1. Mg2Pb3S3Se2 (space group R-3m): TM E_form -0.88 eV atom⁻¹
2. Ga2BiSbS4 (space group P2): LDA E_form -0.53 eV atom⁻¹